ωB97M-V//ωB97X-D3(BJ) predicts that the gas-phase conversion of SiH3N(CH3)2 to Si2H6 via silylation by SiH4 with release of HN(CH3)2 (remark: not checked against measurements) has an activation enthalpy at 298 K (from separated reactants, singlet path) of 173.9 kJ/mol.
r2SCAN predicts that Nb3Ni2Si (Fd-3m) has a lattice constant a of 11.152 Å.
PBEsol + defect scattering theory gives interstitial Al in AuAl2 (Fm-3m) (remark: not checked against measurements; spin-orbit coupling would change it) a residual resistivity in the dilute limit of 2.04 μΩ cm per at.%.
PBEsol on HSE06 geometries gives N on O's site in alpha-quartz SiO2 (P3221) (charge 0, spin 1/2, about C1 symmetry, nucleus: N with 2 Si at 1.70 to 1.71 Å, part of the defect and with the most spin) an isotropic ¹⁴N hyperfine coupling a of 17.1 MHz, an axial ¹⁴N hyperfine coupling b (A∥ = a + 2b) of 36.7 MHz, a quadrupole coupling eQVzz/h of ¹⁴N of 5.44 MHz and a net spin on the atom (in its Voronoi cell) of 0.814 electrons.
r2SCAN+rVV10 gives α-PbO2-type TiO2 with 2 Er for Ti and 1 O vacancy in 8 formula units (lowest arrangement found, stress-free) (remark: this method missed its lab check; the α-PbO2-type cell is probably only metastable; the α-PbO2-type cell is partly reconstructed; these methods wrongly put other TiO2 phases below rutile; the α-PbO2-type cell's phonons weren't tested) an energy relative to the rutile phase of -105.0 meV per formula unit.
ωB97M-V/C-PCM//B3LYP-D4 gives the aqueous cleavage of the Si-O bond of Si(OH)2-O in the ring Si(OH)2O(SiH2O)4 (a cluster model of SiO2) by acid hydrolysis with H3O⁺ (3 further explicit waters, etchant at 1 mol/L, associative path) (remark: this method missed its lab check; probably too high, as the hydronium must stay beside the bond) a Gibbs energy barrier at 25 °C (largest rise from the reactants or any minimum reached first) of 94.5 kJ/mol and a log10 of the Eyring rate per bond in s⁻¹ (25 °C, 1 mol/L of etchant) of -3.8.
RPBE gives a single Ru adatom at a B step (with a triangular microfacet), with Mn in every third site of its edge, of Ru(0001) (remark: the same calculation in r2SCAN+rVV10 missed its lab check on metal adatoms; functionals disagree on its spin; the added element's arrangement is assumed) an adsorption energy at the step's foot, from the free atom (negative if bound) of -5.176 eV.
r2SCAN+rVV10 predicts that a freestanding (011)-oriented monoclinic HfO2 (P21/c) thin film with a thickness of 7 cation layers (bare) (remark: not checked against measurements) has an effective coordination number in cation layer 1 (counted from the face with the higher vacuum level) of 4.6, an effective coordination number in cation layer 2 (counted from the face with the higher vacuum level) of 6.2, an effective coordination number in cation layer 3 (counted from the face with the higher vacuum level) of 6.8, an effective coordination number in cation layer 4 (counted from the face with the higher vacuum level) of 6.7, an effective coordination number in cation layer 5 (counted from the face with the higher vacuum level) of 6.8 and an effective coordination number in cation layer 6 (counted from the face with the higher vacuum level) of 6.4.
r2SCAN + Boltzmann transport with electron-phonon scattering predicts that anti-rutile dititanium nitride (remark: this method missed its lab check) has a phonon-limited resistivity at 295 K (along a) of 37.2 μΩ cm, a phonon-limited resistivity at 295 K (along c) of 13.0 μΩ cm, a phonon-limited resistivity at 295 K (from the conductivity's mean over directions) of 23.0 μΩ cm and an electron mean free path at 295 K, as ρλ over the phonon-limited resistivity of 5.56 nm.
PBE0-D3(BJ)/SMD//B3LYP-D4 predicts that the wet-etch step in which aqueous F⁻ with NH4⁺ cleaves the Si-Si bond of SiH2(SiH3)-SiH3 (cluster model of Si) (3 further explicit waters, etchant at 1 mol/L, its parts already together, associative path) (remark: this method missed its lab check; no saddle was found, so a constrained structure stands in for it; in ωB97M-V/SMD it lies below a neighboring minimum, so is no barrier from that side) has a Gibbs energy of the second transition state relative to the separated reactants (Si-Si breaks, 25 °C) of 104.9 kJ/mol.
B3LYP-D4/C-PCM with no outer waters predicts that [Ti(OH)(H2O)5]³⁺ dissolved in water (octahedral, singlet) has a O-H bond length of the most positive H of 0.974 Å, a zero-point energy of 363.1 kJ/mol and a coordination number of Ti of 6.
r2SCAN+rVV10 gives substitutional La_Hf defect at the (010) 180° domain wall of Pca2_1 Hf0.5Zr0.5O2 (with the tetragonal pattern kept and the polar layers in register, cations ordered in planes that alternate along c, charge -1, defect at (0, 0, 0) of the non-polar parent's cell, one defect per 53 Å² of wall) a shortest bond of La (at its best place at the wall) of 2.28 Å, a Bader charge of La (at its best place at the wall) of 2.15 e, a shortest bond of La (in its preferred domain) of 2.23 Å and a Bader charge of La (in its preferred domain) of 2.14 e.